DFT results

compound  symmetry  system  theory  remark  result
TaMo3S6Se2  P-6m2  neutral Se vacancy, 48-atom cell  HSE06+D3(BJ)  -  density of electronic states g(E) within roughly 0.4 eV on either side of the Fermi level 0.142 states/eV per atom
Bi2CuO4  P4/ncc  Cl substituting for O, 1 in 16  DFT-PBEsol  not the ground state  density of electronic states g(E) within roughly 0.4 eV on either side of the Fermi level 0.187 states/eV per atom; spin polarization around the Fermi energy -57.12 %; net spin magnetisation per cell 3 μ_B; largest on-site spin moment 0.487 μ_B
La8PtAs3Te4  R-3m  Se substituting for Te (site 1 of 2), 1 in 8  hybrid DFT (HSE06)  -  density of electronic states g(E) within roughly 0.4 eV on either side of the Fermi level 0.492 states/eV per atom
In3Ga3S8  Imm2, #44  neutral vacant In site (VIn) (6-fold site), 28-atom cell  HISS  -  density of electronic states g(E) within roughly 0.4 eV on either side of the Fermi level 0.095 states/eV per atom
RuIr  I4_1/amd, #141  Ir-site Pt (PtIr), 1 in 16  BEEF-vdW  -  density of electronic states g(E) within roughly 0.4 eV on either side of the Fermi level 1.046 states/eV per atom
Ba3ScTi2O9  P-3m1, #164  Ti-site Zr (ZrTi), 1 in 4  rMS-RPBEl  -  density of electronic states g(E) within roughly 0.4 eV on either side of the Fermi level 0.539 states/eV per atom; spin polarization around the Fermi energy -7.93 %; net spin magnetisation per cell 0.456 μ_B; largest on-site spin moment 0.060 μ_B
tetragonal CsO2  I4/mmm  neutral O vacancy, 24-atom cell  DFT (LDA)  -  density of electronic states g(E) within roughly 0.4 eV on either side of the Fermi level 1.750 states/eV per atom
YScPd  P31m, #157  -  DFT (LDA)  -  density of electronic states g(E) within roughly 0.4 eV on either side of the Fermi level 1.097 states/eV per atom
Zr8N3O2  C2/m, #12  -  hybrid DFT (HSE06)  -  density of electronic states g(E) within roughly 0.4 eV on either side of the Fermi level 0.373 states/eV per atom
K4W2OCl10  I4/mmm  neutral K vacancy (10-fold site), 34-atom cell  r²SCAN+SOC  -  density of electronic states g(E) within roughly 0.4 eV on either side of the Fermi level 0.521 states/eV per atom
Ti5Ru6Sb  Immm, #71  -  r²SCAN+SOC  doubtful: the average over energy may be far from the value at the Fermi level itself, and can even change the other way  density of electronic states g(E) within roughly 0.4 eV on either side of the Fermi level 0.599 states/eV per atom
MgYCu4  F-43m  -  r²SCAN-L  -  density of electronic states g(E) within roughly 0.4 eV on either side of the Fermi level 0.448 states/eV per atom
TiWSi  Pnma, #62  Ti-site Mg (MgTi), 1 in 8  TM  -  density of electronic states g(E) within roughly 0.4 eV on either side of the Fermi level 0.406 states/eV per atom
Zr2Si2TeSe  P4mm  -  WC  -  density of electronic states g(E) within roughly 0.4 eV on either side of the Fermi level 0.203 states/eV per atom
Ti3GaC  Pm-3m  neutral Ga interstitial, 40-atom cell  DFT-PBEsol  -  density of electronic states g(E) within roughly 0.4 eV on either side of the Fermi level 0.735 states/eV per atom
Nb4AlC2P  P-6m2  Hg substituting for Al, 1 in 4  rMS-RPBEl  -  density of electronic states g(E) within roughly 0.4 eV on either side of the Fermi level 0.380 states/eV per atom
Pt5Pd  P4/mmm  neutral Pt vacancy (site 3 of 3), 24-atom cell  LDA (VWN)  -  density of electronic states g(E) within roughly 0.4 eV on either side of the Fermi level 1.531 states/eV per atom
TiNb4WC4  P-1, #2  -  DFT (LDA)  -  density of electronic states g(E) within roughly 0.4 eV on either side of the Fermi level 0.432 states/eV per atom
Hf3ZrRh2  P4/mmm, #123  -  vdW-DF3-opt1  -  density of electronic states g(E) within roughly 0.4 eV on either side of the Fermi level 0.855 states/eV per atom
MnAu14Ge  Amm2, #38  neutral Mn self-interstitial (Mn_i), 32-atom cell  r²SCAN+rVV10  -  density of electronic states g(E) within roughly 0.4 eV on either side of the Fermi level 0.315 states/eV per atom; spin polarization around the Fermi energy -4.99 %; net spin magnetisation per cell 12.85 μ_B; largest on-site spin moment 4.296 μ_B
Ta4V3  P6/mmm, #191  -  rev-vdW-DF2  -  density of electronic states g(E) within roughly 0.4 eV on either side of the Fermi level 1.056 states/eV per atom
Y2CrAgC  P4/mmm, #123  Ag-site In (InAg), 1 in 6  rev-vdW-DF2  -  density of electronic states g(E) within roughly 0.4 eV on either side of the Fermi level 0.587 states/eV per atom; spin polarization around the Fermi energy -19.09 %; net spin magnetisation per cell 14.34 μ_B; largest on-site spin moment 2.539 μ_B
CuMn2Ge2  P2/c  Ga substituting for Ge (6-fold site), 1 in 12  DFT (LDA)  -  density of electronic states g(E) within roughly 0.4 eV on either side of the Fermi level 0.560 states/eV per atom; spin polarization around the Fermi energy -1.73 %; net spin magnetisation per cell 21.9 μ_B; largest on-site spin moment 2.216 μ_B
NbMoSeTe3  P3m1, #156  -  OFR2  -  density of electronic states g(E) within roughly 0.4 eV on either side of the Fermi level 0.556 states/eV per atom; largest on-site spin moment 0.001 μ_B